{"formula": "pyrochlore Lu2Ti2O7", "sg": "Fd-3m", "xc": "DFT (r2SCAN)", "2p orbital population per O atom (occupied states)": 4.9, "occupied O 2p band center relative to the valence band maximum [eV]": -2.45}